Calculated properties

monoclinic HfO2, Na_Hf center, total magnetic moment 1 μB for q = 0 and 0 μB for q = -1, metastable configuration at q = -1 by HISS (remark: one vibration describes it poorly; the host also self-traps holes; from an extrapolated curve; such barriers missed their lab check, and real ones can be far lower) → height of the crossing point above the initial-state minimum in the configuration coordinate diagram, hole capture at q = -1 0.05 eV
β-Si3N4 (P63/m), interstitial Fe, net spin 2 μB at charge 0 and 3 μB at charge -1, in a metastable form at charge 0 by HSE06 (remark: a lower electronic state was found; from an extrapolated curve; such barriers missed their lab check, and real ones can be far lower) → height of the crossing point above the initial-state minimum in the configuration coordinate diagram, hole capture at q = -1 1.26 eV